Computed values

NaClO2·3H2O (P-1) was studied in r²SCAN+rVV10, where its mean Bader basin volume (Na) equals 8.1 Å³, its mean Bader basin volume (H) equals 1.8 Å³, its mean Bader basin volume (Cl) equals 21.3 Å³ and its mean Bader basin volume (O) equals 17.8 Å³.

Within DFT (r2SCAN), CuAl (P-6m2) is found to have a colour CIELAB (L*) of 86, a colour CIELAB (a*) of 0.00, a colour CIELAB (b*) of -1 and a colour CIELAB (C*) of 2.

C14H15BrN2O (P-1) was studied in r²SCAN+rVV10 shifted to the HSE06 gap, where its refractive index at long wavelengths equals 1.79, its electronic permittivity equals 3.21, its refractive index at 589 nm equals 1.84, its birefringence at long wavelengths equals 0.345, its birefringence at 589 nm equals 0.403 and its Abbe number equals 20.

Within r²SCAN+rVV10, Sr(OH)Cl·2H2O (P4/nmm) is found to have an electron density of states mass of 0.46 m_e, an effective density of conduction states at 300 K of 8e+18 per cm³, a distance to the next conduction band of 0.63 eV, a hole mass of 8.5 m_e, a hole density of states mass of 11 m_e and an effective density of valence states at 300 K of 8.7e+20 per cm³.

Within r²SCAN with spin–orbit coupling, Rb2Ga2Sb2Se (C2/m) is found to have a valence spin splitting of 0.00 meV, a valence spin splitting coefficient α of 0.00 eV Å, a conduction spin splitting of 0.00 meV and a conduction spin splitting coefficient α of 0.00 eV Å.

Within DFT (r2SCAN), ordered W0.75Mo0.25 (Fm-3m) is found to have an interband ε2 (0.5 eV) of 28, an interband ε2 (0.75 eV) of 32, an interband ε2 (1 eV) of 24, an interband ε2 (1.25 eV) of 19, an interband ε2 (1.5 eV) of 21 and an interband ε2 (2 eV) of 25.

Within r²SCAN with spin–orbit coupling, Cs2Th(PO4)2 (I41/amd) is found to have a valence spin splitting of 0.00 meV, a valence spin splitting coefficient α of 0.00 eV Å, a conduction spin splitting of 0.00 meV and a conduction spin splitting coefficient α of 0.00 eV Å.

Within r²SCAN+rVV10, Li3InBr6 (C2/c) is found to have a hole mass (at 10° from c) of 1.2 m_e, a hole mass (along b) of 2.8 m_e and a hole mass (at 10° from the normal to the bc plane) of 3.4 m_e.

Within DFT (r2SCAN), V5W4Al (P4/mmm) is found to have a plasma frequency of 3.72 eV, a rms Fermi velocity of 3.54 ×10⁵ m/s, a resistivity times mean free path of 14.4 ×10⁻¹⁶ Ω m², a lowest plasma frequency of 1.52 eV, a highest plasma frequency of 4.42 eV and a resistivity times mean free path along best axis of 10.4 ×10⁻¹⁶ Ω m².

KTlMn2Br6 (C2/c) was studied in r²SCAN+U+rVV10, where its mean Bader charge (K) equals 0.85 e, its mean Bader charge (Tl) equals 0.68 e, its mean Bader charge (Mn) equals 1.32 e and its mean Bader charge (Br) equals -0.70 e.

Within r²SCAN+rVV10 shifted to the HSE06 gap, Ba3(SH)4S (P-3m1) is found to have a refractive index at long wavelengths of 1.86, an electronic permittivity of 3.47, a refractive index at 589 nm of 1.92, a birefringence at long wavelengths of 0.035, a birefringence at 589 nm of 0.050 and a Abbe number of 21.

SrPdZnSn2 (P4/nmm) was studied in DFT (r2SCAN), where its reflectance (450 nm) equals 47 %, its reflectance (550 nm) equals 43 %, its reflectance (633 nm) equals 58 % and its reflectance (650 nm) equals 59 %.